With PBEsol, we obtain for PbAuAs in P2₁3, No. 198 a computed band gap of 0.0 eV.
Calculations on C₆H₄BrNO in P2₁, No. 4 (at 2 GPa) with LDA yield a computed band gap of 0.8 eV.
Calculations on CoTa₇ in Im3̄m, No. 229 with HSE12s yield a computed band gap of 0.0 eV.
With vdW-DF2, we obtain for ordered BeSnP₁.₅Sb₀.₅ in C2, No. 5 a computed band gap of 0.3 eV.
Calculations on ordered GaP₀.₅As₀.₂₅Sb₀.₂₅ in P3m1, No. 156 (+1.5% biaxial strain in the (0001) plane) with PBEsol yield a computed band gap of 0.0 eV.
With HSE06, we obtain for C₆H₁₈Cr₂N₁₂ in R3̄, No. 148 (at 4 GPa) a computed band gap of 4.4 eV.
Calculations on RhC₄N₂H₄Br₂ in Cmmm, No. 65 with rVV10 yield a computed band gap of 0.0 eV.
Calculations on CH₆F₆N₃As in R3̄m, No. 166 (at 3 GPa) with HSE06+D3(BJ) yield a computed band gap of 5.2 eV.